First-principles data

Task: estimate the PBEsol+DMFT result for Hf3Ru [Immm].
Answer: largest lasting moment of a d shell in the paramagnet 0.047 μB, largest instantaneous moment of a d shell 1.474 μB and mass enhancement of the quasiparticles 1.016

Task: estimate the PBEsol+DMFT result for Pt3Ni2In [P4/mmm] (on the lattice of Pt3Ni2Au).
Answer: largest lasting moment of a d shell in the paramagnet 0.384 μB, largest instantaneous moment of a d shell 1.061 μB and mass enhancement of the quasiparticles 1.803

Q: What does PBEsol+DMFT give for CuF3 [C2/m] (-2.4% biaxial strain in the (001) plane)?
A: The largest lasting moment of a d shell in the paramagnet is 1.790 μB and the largest instantaneous moment of a d shell is 1.839 μB.

Q: What does PBEsol+DMFT give for MgMnC2O6 [R-3] (-1.5% biaxial strain in the (10-10) plane)?
A: The largest lasting moment of a d shell in the paramagnet is 4.867 μB and the largest instantaneous moment of a d shell is 4.880 μB.

Q: What does PBEsol+DMFT give for Sc2NbZn [P4/mmm]?
A: The largest lasting moment of a d shell in the paramagnet is 0.139 μB, the largest instantaneous moment of a d shell is 1.802 μB and the mass enhancement of the quasiparticles is 1.051.

Task: estimate the PBEsol+DMFT result for Mn5Pt [Cmmm].
Answer: largest lasting moment of a d shell in the paramagnet 1.812 μB, largest instantaneous moment of a d shell 2.651 μB and mass enhancement of the quasiparticles 3.295

Q: What does PBEsol+DMFT give for FePdAl2 [P4/mmm]?
A: The largest lasting moment of a d shell in the paramagnet is 0.127 μB, the largest instantaneous moment of a d shell is 1.593 μB and the mass enhancement of the quasiparticles is 1.190.

Q: What does PBEsol+DMFT give for ZrRu4Si3 [P4/mmm] (on the lattice of ZrRu4Al3)?
A: The largest lasting moment of a d shell in the paramagnet is 0.058 μB, the largest instantaneous moment of a d shell is 1.444 μB and the mass enhancement of the quasiparticles is 1.089.

Task: estimate the PBEsol+DMFT result for HfMo4Se10 [P-3m1] (on the lattice of HfSn4Se10).
Answer: largest lasting moment of a d shell in the paramagnet 1.487 μB, largest instantaneous moment of a d shell 2.293 μB and mass enhancement of the quasiparticles 2.619

Task: estimate the PBEsol+DMFT result for Sr2CuO3 [Immm] (-2% uniaxial strain along [001]) (remark: doubtful: the run may have ended in a false, metastable or unconverged electronic or spin state).
Answer: largest lasting moment of a d shell in the paramagnet 0.114 μB and mass enhancement of the quasiparticles 1.515

Task: estimate the PBEsol+DMFT result for WC-type NbN (-2% uniaxial strain along [11-20]).
Answer: largest lasting moment of a d shell in the paramagnet 0.063 μB and largest instantaneous moment of a d shell 1.568 μB

Task: estimate the PBEsol+DMFT result for NiAu3 [P4/mmm].
Answer: largest lasting moment of a d shell in the paramagnet 0.348 μB, largest instantaneous moment of a d shell 0.999 μB and mass enhancement of the quasiparticles 1.914

Task: estimate the PBEsol+DMFT result for VInSbF6 [P3] (+2% biaxial strain in the (0001) plane, other dimensions held).
Answer: largest lasting moment of a d shell in the paramagnet 2.971 μB and largest instantaneous moment of a d shell 3.004 μB

Task: estimate the PBEsol+DMFT result for Ca2PdO4 [Cmmm].
Answer: largest lasting moment of a d shell in the paramagnet 0.027 μB and largest instantaneous moment of a d shell 1.108 μB

Task: estimate the PBEsol+DMFT result for Au2Pd2SnSb [I4mm].
Answer: largest lasting moment of a d shell in the paramagnet 0.020 μB, largest instantaneous moment of a d shell 0.661 μB and mass enhancement of the quasiparticles 1.013

Task: estimate the PBEsol+DMFT result for CoPS4 [C2/m].
Answer: largest lasting moment of a d shell in the paramagnet 0.027 μB and largest instantaneous moment of a d shell 1.287 μB